First-principles data

CaPdMn (space group Imma) | DFT-PBEsol (remark: not the ground state) | longitudinal sound speed in the polycrystalline material: 4.657 km s⁻¹ | S-wave velocity of the polycrystalline material: 2.524 km s⁻¹ | Debye temperature derived from elastic moduli: 317.3 K